DFT results

With DFT-HSE06, we obtain for gallium-site palladium in ZB gallium(III) arsenide (total magnetic moment 3 μB for q = 0 and 2 μB for q = -1) (remark: the spin is unsure; such values missed their lab check) a spectral width of the emission at T = 0 K (e⁻ capture, initial q = 0) of 0.10 eV and a spectral width of the emission at T = 0 K (h⁺ capture, initial q = -1) of 0.11 eV. With DFT-r2SCAN, we obtain for diamond (space group Fd-3m) doped with 0.781 at.% substitutional aluminum on carbon sites (1.4×10²¹ atoms/cm³) (non-SOC calculation, ordered array of neutral impurities, host at its undoped r2SCAN lattice constants) (remark: not checked against measurements; its carriers are neither clearly free nor bound; the valence band edge is ill-defined) a minority-spin VB edge shift (doped − undoped), lowest split level of -0.504 eV, a spectral weight of the lowest-lying minority-spin level derived from the valence-band edge of 44 %, a minority-spin VB edge shift (doped − undoped), second-lowest split level of 0.535 eV and a minority-spin spectral weight of the second-lowest level of the split valence band edge of 54 %.